Simulation summary

[r2SCAN+rVV10] Hf6CO(11-22) (#163): electron work function = 4.0 eV
[r2SCAN+rVV10] Na2CdS2 (#72): formation energy from the elements = -1.1 eV/atom
[GGA-PBEsol] Pd13Al2 (#2): calculated bandgap = 0.0 eV
[r²SCAN] Li3CuMg8In4S16(24-1) (#8): surface energy γ = 0.6 J m-2
[HSE06 with spin-orbit coupling where it matters, at 300 K] perovskite CaTiO3 (#62): m*_DOS,e (HSE06) = 1.25 mₑ
[r2SCAN+rVV10] CdInAsS (R3m), (11-20) surface: EA (semi-local DFT) = 4.63 eV, depth of the valence band maximum below the vacuum level in semilocal DFT = 5.24 eV
[r²SCAN] Li2TiN2(0001) (#164): ionization potential = 2.1 eV
[r²SCAN] MgAlSi(001) (#62): electron work function = 3.8 eV
[r²SCAN] calcium ferrite-type MgAl2O4: modulus of rigidity (G) = 133 GPa, Young's modulus (Y) = 331 GPa [measured: MgAl2O4 (spinel, Fd-3m): shear modulus = 110 GPa (298 K), Young's modulus = 237.9 GPa (ceramic, sintered, about 5% porosity)]
[HSE] Sn2Sb2Te4S (P-3m1): calculated bandgap = 0.0 eV
[r²SCAN] Ba2Cd(BO3)2 (#12): ρ = 5.58 g/cm^3, decomposition energy ΔE_d (compound minus competing phases) = -28 meV per atom, crystal binding energy relative to isolated atoms = 5.84 eV/atom
[r2SCANh] Ba8Sr7CaTi16O48 (#139): cell volume per atom = 12 Å³/atom
[r²SCAN] LaGaGe2O7 (P21/c): total magnetic moment per atom = 0.0 Bohr magnetons per atom
[r²SCAN] NbPd4Pt4 (#139), fluorine interstitial: binding energy of a single interstitial F atom = -1.03 eV, lattice volume expansion due to a single fluorine interstitial = 15.4 Å³, F-induced change in net cell magnetic moment (one atom added) = 0.00 μB
[r²SCAN] LaNi2Al3 (#191): bulk elastic modulus = 111 GPa
[HSE] TlCaHfF7 (#63): calculated smallest valence-to-conduction band separation at the same k-point = 6.77 eV